Calculated properties

Mg2ZnO3 (space group #164), -0.8% uniaxial strain along [0001] | r²SCAN+D4 | calculated smallest direct gap: 4.096 eV